Calculated properties

Compound	Case	Method	Remark	Result
5-layer stack of BN in Ab Ca Ab Ba Ab stacking	stacking sequence read from the bottom up, capital letters denote anions	r²SCAN+rVV10	not checked against measurements	valence band maximum relative to the vacuum above (at 0.95 of the way from Γ to K) -6.015 eV; share of the valence band maximum on layer 1 from the bottom 14 %; share of the valence band maximum on layer 2 from the bottom 78 %; share of the valence band maximum on layer 3 from the bottom 7 %; share of the valence band maximum on layer 4 from the bottom 1 %; share of the valence band maximum on layer 5 from the bottom 0.00 %
5-layer stack of MoS2 in AbA CaC BcB AbA BaB stacking	stacking sequence read from the bottom up, capital letters denote anions	DFT (LDA)	not checked against measurements	valence band maximum relative to the vacuum above -5.287 eV; conduction band minimum relative to the vacuum above -4.558 eV